{"compound": "monoclinic VSCl", "space_group": "C2/m, monoclinic", "method": "r2SCAN+rVV10", "density [g cm⁻³]": 3.31, "decomposition energy (negative if stable) [meV atom⁻¹]": -1, "cohesion energy [eV atom⁻¹]": 4.56}
{"compound": "CaNiIn2O5", "space_group": "Pmc21", "method": "r2SCAN+U", "density [g cm⁻³]": 6.28, "decomposition energy (negative if stable) [meV atom⁻¹]": 41}
{"compound": "orthorhombic BaNb2Co2As4", "space_group": "Pmna, orthorhombic", "method": "DFT-r2SCAN", "density [g cm⁻³]": 6.11, "decomposition energy (negative if stable) [meV atom⁻¹]": 65, "cohesion energy [eV atom⁻¹]": 4.62, "DOS at the Fermi level [per eV per atom]": 0.32}
{"compound": "tetragonal Y2PtSe4", "space_group": "P42/n, tetragonal", "method": "r2SCAN+rVV10", "density [g cm⁻³]": 6.64, "decomposition energy (negative if stable) [meV atom⁻¹]": 68, "cohesion energy [eV atom⁻¹]": 5.27}